Simulation summary

K3Sc3UTe8 (space group R-3m) by r²SCAN+rVV10 → magnitude of the Sc quadrupole coupling constant 2.48 MHz, highest zero-field quadrupole resonance frequency of the Sc nuclei 0.531 MHz
CoPdSb2 (space group P-3m1) by r2SCAN → magnetic moment per atom 0.0 μB per atom
K2Pb3I8 (space group C2/m) by r²SCAN+rVV10 → ΔEf -1.0 eV/atom
SmFeGe2O7 (space group P21/c) by r²SCAN+U → mean atoms-in-molecules (AIM) basin volume for Sm 14.8 Å³, mean atoms-in-molecules (AIM) basin volume for Fe 8.6 Å³, mean atoms-in-molecules (AIM) basin volume for Ge 7.8 Å³, mean atoms-in-molecules (AIM) basin volume for O 13.9 Å³